Task: estimate the r²SCAN result for O interstitial in an amorphous HfO₂ stack between TiN(001) electrodes with 5.2 nm⁻² excess O (interface 1, 1.5 Å from the electrode's surface plane, 8.6×10¹³ /cm²) (remark: one site in one model; includes another atom's leaving its site; includes a wider rearrangement of the stack; not checked against measurements).
Answer: E^f at E_F of the metal electrode, vs. O₂ molecules -1.84 eV